Compound & Symmetry & Case & Functional & Remark & Result \\
\hline
pristine GaN(101̄0) & - & surface Ga atom (bonded to 3 N, and to I of the adsorbate; 0.2 Å below the adsorbate-free surface's top heavy atom; one of 2 alike) beside intact adsorbed SiH2I2, coverage 1.01 per nm² & HSE06 ΔSCF on r²SCAN+rVV10 geometries & its lab check passed, but had no case like this; its calibration, in a metal, may not carry over; at best metastable, as a reacted form is lower & Ga 2p3/2 BE (vs. E_vac of the adsorbate-free surface, one-point calibration to experiment) 1122.12 eV \\
β-ZrF₄ (100) facet & - & reaction Zr* + 4 F* + 2 Hacnac(g) → Zr vacancy + ZrF2(acnac)2(g) + 2 HF(g) (acnac = 4-iminopent-2-en-2-olate) at a top Zr atom (originally bonded to 6 F), 1.54 nm² cell & r²SCAN+rVV10 & this method missed its lab check on which materials etch & overall reaction energy, normalized per atom removed 3.37 eV \\
carbon-bridged OSG (SiCOH) with bridging CH₂:O = 1:3 (model Si₃₂C₁₆O₄₈H₃₂) & - & reaction Si-C + H2S → Si-SH + H-C of one molecule with one Si-C bond, at one 1.85 Å bond picked as typical, with the attacked Si bonded to 2 O and 2 C, and the leaving C to 2 H and 2 Si at angles of 110°, 110° and 111° to the bond & PBE0-D3(BJ) on r²SCAN+rVV10 geometries & the glass is a bond-switching model & computed electronic gap of the cell at k = 0 before the gas molecule enters 7.17 eV; computed Γ–Γ gap of the periodic cell at the reactant-complex geometry 7.12 eV; computed transition-state band gap at Γ 5.63 eV; computed cell bandgap at the Γ point after the reaction 6.61 eV \\
Sc(N(CH3)2)3 adsorbed on Al/Sc-terminated Al3Sc(111) precovered with 15.3 Al per nm² & - & 2.03 nm² cell & rev-vdW-DF2 & the surface itself rearranges; an adsorbed state may be short-lived & shortest Sc–Al bond length between adsorbate and surface 2.92 angstrom; shortest N–Al bond length between adsorbate and surface 1.95 angstrom; longest scandium-nitrogen bond length in the adsorbate 2.31 angstrom; d(C–N) in the adsorbate 1.48 angstrom \\
the gas-phase ligand exchange Mo(CH2CHCH2)Cp(CO)2 + Al(C2H5)3 → Mo(C2H5)Cp(CO)2 + Al(CH2CHCH2)(C2H5)2 & - & - & PBE0-D3(BJ)//ωB97X-D3(BJ) & not checked against measurements & enthalpic barrier at 298 K from infinitely separated reactants along the singlet reaction path 104.7 kJ mol⁻¹ \\
monoclinic (P21/c) Hf0.25Zr0.75O2 with La on 12.5% of the cation sites and compensating vacancies on 3.12% of the O sites & - & stress-free, one quasi-random Zr21Hf7La4O62 cell & r²SCAN+rVV10 & - & effective coordination number around O 3.3; average bond length lav of O 2.149 angstrom \\
amorphous 1:3:6 indium-gallium-zinc oxide & - & O atom (bonded to 2 Ga and 1 Zn at 1.86 to 1.90 Å), defect-free, quenched sample 5 & HSE06 on r²SCAN geometries & such values missed their lab check; a learned potential made the glass & ¹⁷O QCC (C_Q) 4.96 MHz \\
GaF₃(011̄2) surface at a six-coordinate site & - & reaction Ga* + F* + HBr(g) → GaBr* + HF(g) at a top Ga atom (originally bonded to 6 F), 2.01 nm² cell & rev-vdW-DF2//r²SCAN+rVV10 & not checked against measurements & energy change on ligand uptake -0.36 eV \\
hydroxylated α-Al₂O₃(11̄02) slab bearing 4.1 terminal and 4.1 bridged OH per square nanometer of surface & - & band of the bend of OH bonded to three Al (the 2nd highest in wavenumber of 4 such; one mode per cell) at the reacting site after the step O-H* + HfCl4 → O-HfCl3* + HCl, 1.2 nm² cell & r²SCAN+rVV10 & not checked against measurements; the product may have lower forms & IIR per cell (E ⊥ surface) 7.3 km/mol \\
VSi2 & P6222 & S trapped at a vacancy of V, S next to 6 Si and 1 V & RPBE on rescaled r²SCAN geometries & not checked against measurements & interstitial S–vacancy binding energy without zero-point correction (positive = attractive) 3.63 eV; S–vacancy binding energy (relative to interstitial S, positive for attraction, with r2SCAN ZPE correction) 3.64 eV \\
B in place of one Al atom 2.9 Å below the Al-terminated NiAl(100) surface & - & - & r²SCAN+rVV10 on rescaled rev-vdW-DF2 geometries & the same calculation in rev-vdW-DF2 missed its lab check on pure metals; the clean slab may be magnetic & energy change on replacing one aluminum atom with boron drawn from gaseous BH₃ less 3/2 H₂, the removed atom going to solid aluminum 1.27 eV \\
Si-C bond rupture in the SiF₃-CH₂F model cluster by HF(aq), representing a pristine or plasma-processed low-k film & - & 3 further explicit waters, etchant at 1 mol/L, associative path & DLPNO-CCSD(T)/CBS//B3LYP-D4 plus ωB97M-V/SMD solvation & this method missed its lab check & Gibbs free energy of the reactant complex relative to the separated reactants at 25 °C 28.4 kJ mol⁻¹; Gibbs energy of the first transition state relative to the separated reactants (Si-F forms, Si-O forms and H transfer, 25 °C) 69.3 kJ/mol; ΔGIM relative to the sum of the isolated reactants (adduct intermediate, T = 25 °C) 30.8 kJ mol⁻¹; Gibbs free energy change ΔG on going from the separated reactants to the second TS (Si–C scission and hydrogen transfer) at 25 °C 134.7 kJ mol⁻¹; Gibbs free energy of the product complex relative to the separated reactants at 25 °C -105.6 kJ mol⁻¹ \\
clean AlN(101̄0) & - & ordered monolayer of the carboxylic acid C13H26O2 (R-COOH → RCOO* + H*, R = dodecyl, H* on a surface anion), 4.32 molecules per nm², 2 per cell & rev-vdW-DF2 & this kind of calculation missed its lab check & z_max(molecules) − z_max(uncoated surface), excluding H atoms 14.9 angstrom \\
beta-Ga₂O₃ & - & Ge-Mg pair (Ge_Ga–Mg_Ga), charge +1, spin 1/2, on the Ga site with 4 O at a mean 1.84 Å and the Ga site with 6 O at a mean 2.00 Å, about C1 symmetry, nucleus: Mg with 6 O at 1.99 to 2.11 Å, part of the defect, 2.1 Å from the atom with the most spin & PBEsol on HSE06 geometries & - & e²qQ/h for ²⁵Mg -3.66 MHz; site spin magnetisation (Voronoi-cell integration) -0.002 electrons \\
reaction Ir(EtCp)(chd)* → Ir(cyclo[CH2CHCHCHCHCH])(EtCp)* + H* on Ir(211) precovered with 7.7 CO per nm² & - & 1.82 nm² cell, chd: 1,3-cyclohexadiene & harmonic transition-state theory on rev-vdW-DF2 & this method missed its lab check on clean surfaces' barriers; an adsorbate's ring lies on the surface, and has nearly left its metal; may be too fast, as any rise to the separated fragments isn't counted & log10 k_fwd (s⁻¹) at 200 °C 9.0; log10 k_fwd (s⁻¹) at 300 °C 9.7; log10 k_fwd (s⁻¹) at 400 °C 10.2 \\
amorphous Ga-Zn oxide (Ga:Zn = 1:2) & - & Zn atom (bonded to 5 O; 3.95 Å from the defect) at interstitial H (charge +1; as a hydroxyl; nearest metals Zn at 2.2 Å, Ga at 2.5 Å, Zn at 2.5 Å, Zn at 2.9 Å and Ga at 3.0 Å) & HSE06 on r²SCAN geometries & such values missed their lab check; a learned potential made the glass & ⁶⁷Zn NQCC (C_Q) -18.9 MHz \\